DFT results

compound	space group	case	functional	remark	calculated E_gap [eV]	experimental value
SnHg2STe2	C2/m	-	r2SCAN	-	0.0	-
Sc2PdAu	P4/mmm	-	LDA	-	0.0	-
ZnO	Pm-3m	-	HSE06	doubtful	0.8	ZnO (P63mc): band gap 3.44 eV
SnSb4Se7	P-3m1	-	HSE06	-	0.3	-
C2H6Cl5SeTa	Cmc21	+2% biaxial strain in the (001) plane	SCAN	-	2.6	-
Ti10ON	P-1	-	PBEsol	-	0.0	-
Sc3UCo6Ge2	P3m1	-	HSE06	-	0.0	-
Eu4GeSTe4	I4mm	-	PBEsol	-	0.0	-
Pb7SnS6Se2	C2/m	(100) biaxial strain, ε = -1%	HSE06	-	0.5	-
Fe2CoPtNi2	P4mm	-	PBEsol	-	0.0	-
CuBiO2	P21/m	-2.25% biaxial strain in the (001) plane	PBE0	doubtful: the step to a band edge, which was taken from another method's bands, may not hold here	2.4	-
Cd5BeS3Te3	Cm	-	HSE06	-	1.7	-
InGaSSe2	P3m1	-	rev-vdW-DF2	-	0.0	-
FeCo8	I4/mmm	uniaxial [100] strain of +1.6%, laterally clamped	r2SCAN	-	0.0	-
MgCl2	-	2D form, +1% equibiaxial in-plane strain	HSE06	-	7.4	-
Rh2NiAg3	C2/m	-	HSE06	-	0.0	-